Calculated properties

Formula  Space group  Case  Functional  Remark  Result
Fr2AgAsCl6  Fm-3m  -2.4% biaxial strain in the (001) plane  DFT-PBEsol  -  lowest zone-center optical phonon frequency (negative if imaginary) 38.36 cm-1; relative permittivity ε_r (electronic contribution, averaged over directions) 5.513; orientationally averaged refractive index in the long-wavelength limit 2.348; optical anisotropy Δn (n_e − n_o) -0.130
Ga6Se5S  P3m1  +2.4% [1-100] uniaxial strain  HSE06+D3(BJ)  -  lowest zone-center optical phonon frequency (negative if imaginary) 18.67 cm-1
lithium strontium iodide (Li2SrI4)  C2/m  cell parameters taken from Li2CaI4  PET-OMat-S (machine-learned potential)  -  lowest zone-center optical phonon frequency (negative if imaginary) 26.90 cm-1
GaGeP  P3m1  -  DFT-PBEsol  -  lowest zone-center optical phonon frequency (negative if imaginary) 60.56 cm-1
barium zinc lead sulfide (BaZn2Pb3S6)  C2/m  -  DFT-r2SCAN  -  lowest zone-center optical phonon frequency (negative if imaginary) -66.16 cm-1
Zr-Ti-Au compound ZrTiAu8  P4/m  -  PET-OMat-S (machine-learned potential)  -  lowest zone-center optical phonon frequency (negative if imaginary) 53.20 cm-1
potassium tantalum bismuth oxide (K3Ta2BiO9)  P-3m1  biaxially strained by +2.25% in the (0001) plane  HISS  -  lowest zone-center optical phonon frequency (negative if imaginary) 125.1 cm-1
GeSc4STe6  P-3m1  -  rVV10  -  lowest zone-center optical phonon frequency (negative if imaginary) 17.79 cm-1
In2PSb  I-42d  -  DFT-r2SCAN  -  lowest zone-center optical phonon frequency (negative if imaginary) 50.50 cm-1; mean phonon thermal conductivity κ_ph at a temperature of 300 K 14.11 W/(m K); κ_lat ⊥ c at room temperature 14.25 W/(m K); κ_L along the c axis at room temperature 13.83 W/(m K); directionally averaged lattice thermal conductivity at room temperature without isotope scattering 14.18 W/(m K)
Mn2GaC  C2/m  -  DFT-HSE06  doubtful  lowest zone-center optical phonon frequency (negative if imaginary) 104.9 cm-1
beryllium mercury zinc selenide (Be2HgZnSe4)  P3m1  -  PET-OMat-S+D3(BJ) (machine-learned potential)  -  lowest zone-center optical phonon frequency (negative if imaginary) 23.11 cm-1
indium gallium telluride (In3GaTe4)  R3m  -  r²SCAN+D3(BJ)  -  lowest zone-center optical phonon frequency (negative if imaginary) 15.93 cm-1